MgScInSi (Pmmm), at the lattice parameters of MgScInAl / OFR2 / mean density of states in a window of roughly ±0.2 eV centred on E_F 0.465 states/eV per atom / mean Fermi speed 6.057 10⁵ m/s
D019 WCo3 (P6_3/mmc), -2% (0001) biaxial strain / LDA / mean density of states in a window of roughly ±0.2 eV centred on E_F 1.008 states/eV per atom / spin polarisation in the vicinity of the Fermi level -0.83 % / maximum atom-resolved spin moment 0.142 μ_B
V3Mo2Ru (P4/mmm) / MS0 / mean density of states in a window of roughly ±0.2 eV centred on E_F 0.638 states/eV per atom
Y2AuZn (Pm) / WC / mean density of states in a window of roughly ±0.2 eV centred on E_F 0.825 states/eV per atom / mean Fermi speed 2.700 10⁵ m/s
Zn5Cu4 (I4/mmm), pressure: 8 GPa / r2SCAN+D3(BJ) / mean density of states in a window of roughly ±0.2 eV centred on E_F 0.194 states/eV per atom
Y2AgSi (Fm-3m) / WC / mean density of states in a window of roughly ±0.2 eV centred on E_F 0.813 states/eV per atom / mean Fermi speed 2.711 10⁵ m/s
TaNbCo (Fmmm) / LDA / mean density of states in a window of roughly ±0.2 eV centred on E_F 0.879 states/eV per atom
BaPtS (P63/mmc) / r²SCAN / mean density of states in a window of roughly ±0.2 eV centred on E_F 0.105 states/eV per atom